Computed values

compound  space group  case  method  remark  result
ZrBr4  P2/c  -  HSE06+BSE  -  binding energy of the first direct exciton 1.533 eV; energy of the first bright exciton 3.159 eV
GaSBr  Pmn21, orthorhombic  -  MACE-MPA-0+D3(BJ) (machine-learned potential)  -  cell volume per atom 27 Å³ per atom
BaMgAsBr  P4/nmm  -  vdW-DF3-opt1  -  cell volume per atom 29 Å³ per atom
CaInAl  P-62m, hexagonal  -  PET-OMat-S (machine-learned potential)  -  B0 42 GPa
CaSiAs2  I-42d, tetragonal  -  PET-OMAD-S (machine-learned potential)  -  lowest optical phonon frequency at Γ (imaginary shown as negative) 41.78 cm-1
Mg3Hf3NiPd5  Cmm2, orthorhombic  P = 16 GPa  rev-vdW-DF2  -  density of states within about 0.4 eV of the Fermi energy 0.632 states/eV per atom
Mo2Si  P-31m, trigonal  -  PBEsol+DMFT  -  largest persistent d-electron local moment in the paramagnet 0.076 Bohr magnetons; maximum equal-time d-shell moment 1.758 Bohr magnetons; m*/m_band 1.104
titanium aluminide (TiAl)  Fd-3m, cubic  -  r²SCAN  -  cell volume per atom 16 Å³ per atom
Ti2Ge2O7  C2/m, monoclinic  at the lattice parameters of Ti2Si2O7  GGA-PBEsol  without LO-TO splitting  top zone-centre optical mode 1050 cm-1
KTlSeS  Ima2  -  GGA-PBEsol  doubtful  ⟨ε∞⟩ 6.964; long-wavelength index of refraction (isotropic average) 2.639
Pd2AgCu3  P4/mmm, tetragonal  -  GGA-PBEsol  -  C33 192.0 GPa; C44 104.1 GPa; direction-averaged Drude plasma frequency 5.727 eV; basal-plane Drude plasma energy ħω_p 5.749 eV; Drude plasma energy ħω_p along the c axis 5.682 eV; direction-averaged ρλ 13.08 10⁻¹⁶ Ω m²
InBiO2  P63/mmc, hexagonal  -  r2SCAN+SOC  -  cell volume per atom 17 Å³ per atom
Rb2SnH6  Fm-3m, cubic  -  PET-OMat-S (machine-learned potential)  without LO-TO splitting  top zone-centre optical mode 1511 cm-1
SrCuCl4  I4/mcm, tetragonal  -  SevenNet-l3i5 (machine-learned potential)  not the ground state  B0 34 GPa
CaCdF4  Pmmn  2 + 2 superlattice  GGA-PBEsol  -  cell volume per atom 13 Å³ per atom
Na2AgInSe2  P-6m2, hexagonal  -  LDA  without LO-TO splitting  top zone-centre optical mode 207 cm-1